Simulation summary

We ran HISS on interstitial O in amorphous In-Ga oxide (In:Ga = 1:5) (at a site where it rests at charge 0 as a peroxide ion, with O bonded to Ga at 1.97 Å, Ga at 2.01 Å, and O bonded to Ga at 1.95 Å, In at 2.23 Å) (remark: a learned potential made the glass; not checked against measurements, and a related check on crystals missed; a single hole may be bound too weakly; one site in one model) and found that its E_c − ε(-1/-2) is 2.21 eV and its ε(-1/-2) − E_v is 1.97 eV.